Computed values

Q: What does r2SCAN give for intermetallic La₄RuCuAu₂ (space group Pmm2, #25)?
A: The electronic density of states near the Fermi level (within about 0.4 eV) is 0.755 states/eV per atom, the GH is 17.70 GPa, the polycrystalline Young's modulus (Hill) is 48.63 GPa, the energy relative to the composition-weighted average of La₄RuCu₃ and La₄RuAu₃ in their Pmm2 forms is 2.901 meV/atom, the Poisson's ratio (Hill) is 0.373 and the longitudinal sound speed in the polycrystalline material is 3.151 km s⁻¹.